Simulation summary

formula, symmetry, theory, result
ZnMnF4, P21/c, r2SCAN+U shifted to the HSE06 gap, "n (λ = 589 nm, E at 33° to a) 1.51; index of refraction for b-polarized light (589 nm) 1.51; refractive index (589 nm, 54° from c) 1.53"
CaBeCl4, I41/amd, DFT-r2SCAN, atomic volume 23.5 Å³/atom
Sr2Au2Sn, Immm, DFT-r2SCAN, dNN(Au–Au) 2.81 Å; dNN(Au–Sn) 2.96 Å; dNN(Sr–Au) 3.25 Å
Sb4As2Se3, C2/m, r2SCAN+rVV10, modulus of rigidity (G) 21.7 GPa; Young's modulus of elasticity 53.6 GPa; Poisson's ratio 0.23; D_calc 5.83 g/cm3; bulk modulus 26.8 GPa; AU 2.9